At the LDA level, monoclinic Y7InO12 [Pm, #6] (remark: doubtful) shows an orientationally averaged effective hole mass (harmonic average) of 2.260 mₑ. At the r²SCAN level, tetragonal AuCuAl2Te4 [I-42m, #121] shows an orientationally averaged effective hole mass (harmonic average) of 0.225 mₑ. At the r²SCAN level, rhombohedral H4PbNCl3 [R3, #146] shows an orientationally averaged effective hole mass (harmonic average) of 0.455 mₑ. According to PBEsol, monoclinic ordered In0.2Al0.8P [Cm, #8] has an orientationally averaged effective hole mass (harmonic average) of 0.361 mₑ, a G_VRH of 42.59 GPa, an aggregate Young's modulus Y (VRH) of 109.0 GPa, a max. Γ phonon freq. (computed cell) of 438.6 cm^-1, a ν (Hill average) of 0.280 and a Vickers hardness (empirical model) of 6.431 GPa. According to SCAN, hexagonal RbTaSe2 [P-6m2, #187] has an orientationally averaged effective hole mass (harmonic average) of 0.581 mₑ. At the PBEsol level, tetragonal RbMg4P3 [P4/mmm, #123] shows an orientationally averaged effective hole mass (harmonic average) of 0.846 mₑ, a G_VRH of 16.43 GPa, an aggregate Young's modulus Y (VRH) of 41.80 GPa, a single-crystal elastic constant C11 of 91.65 GPa and a single-crystal elastic constant C12 of 14.82 GPa. At the r²SCAN level, tetragonal SrMg2PAs [I4mm, #107] shows an orientationally averaged effective hole mass (harmonic average) of 0.470 mₑ. At the PBEsol level, cubic Sr2YAuO6 [Fm-3m, #225] (remark: doubtful) shows an orientationally averaged effective hole mass (harmonic average) of 2.073 mₑ.